{"compound": "barium metasilicate", "space_group": "R-3m", "system": "-3% uniaxial strain along [1-100]", "method": "DFT-PBEsol", "calculated lowest direct band-gap energy E_dir [eV]": 4.072}
{"compound": "NaAg4Br5", "space_group": "I4/mmm", "system": "+1.6% biaxial strain in the (001) plane", "method": "GFN1-xTB (tight binding)", "remark": "without LO-TO splitting", "highest-frequency Γ mode without LO–TO splitting [cm⁻¹]": 182}
{"compound": "M'-type gadolinium tantalate", "system": "+1.5% shear strain between [010] and [100]", "method": "hybrid DFT (HSE06)", "lowest ω_opt(Γ) (< 0 if imaginary) [cm⁻¹]": 104.7}
{"compound": "TaTe4", "space_group": "P4/mcc", "system": "-0.8% uniaxial strain along [001]", "method": "PET-OMAD-S (machine-learned potential)", "lowest ω_opt(Γ) (< 0 if imaginary) [cm⁻¹]": 67.73}
{"compound": "Y3Lu3WO12", "space_group": "R3", "method": "DFT (r2SCAN)", "average high-frequency dielectric constant": 4.295, "directionally averaged long-wavelength refractive index": 2.072, "optical birefringence (extraordinary minus ordinary)": -0.049}
{"compound": "Mg3GeO", "space_group": "Pm-3m", "method": "SevenNet-0 (machine-learned potential)", "B0 [GPa]": 74}
{"compound": "RbCsI2S6", "space_group": "Pm", "method": "hybrid DFT (HSE06)", "calculated lowest direct band-gap energy E_dir [eV]": 2.065}
{"compound": "GeSi5C2", "space_group": "Pmm2", "system": "+2.4% uniaxial strain along [100]", "method": "DFT-PBEsol", "remark": "without LO-TO splitting", "highest-frequency Γ mode without LO–TO splitting [cm⁻¹]": 644}
{"compound": "Cs2KAu3Br6", "space_group": "C2/m", "method": "DFT-PBEsol", "formation energy [eV atom⁻¹]": -0.99}
{"compound": "Hf2Zr2CN3", "space_group": "Pmm2", "system": "on the lattice of Hf2Ti2CN3", "method": "hybrid DFT (HSE06)", "electronic density of states near the Fermi level (within about 0.2 eV) [states/eV per atom]": 0.225}
{"compound": "Ta4Pd5Pt", "space_group": "Cmmm", "method": "DFT (r2SCAN)", "electronic density of states near the Fermi level (within about 0.2 eV) [states/eV per atom]": 0.632}
{"compound": "Pb4S2SeTe", "space_group": "I-42m", "method": "DFT (r2SCAN)", "density [g cm⁻³]": 5.766, "average nearest-neighbor distance ⟨dNN⟩ [angstrom]": 2.908, "a-axis lattice constant [angstrom]": 6.885, "unit-cell parameter c [angstrom]": 13.36, "mean distance between the lead site and the 4 closest atoms [angstrom]": 2.957}
{"compound": "KLiTe", "space_group": "Pnma", "method": "DFT-PBEsol", "average electron effective mass [m_e]": 0.23}
{"compound": "PtPdAgIn", "space_group": "Pmmm", "method": "MACE-MPA-0 (machine-learned potential)", "cell volume per atom [Å³ per atom]": 17.1}
{"compound": "CsZn4Bi3", "space_group": "P4/mmm", "method": "DFT-PBEsol", "lowest ω_opt(Γ) (< 0 if imaginary) [cm⁻¹]": -45.64}
{"compound": "Sc3Pd2Ga", "space_group": "P4/mmm", "method": "hybrid DFT (HSE06)", "calculated bandgap [eV]": 0.00}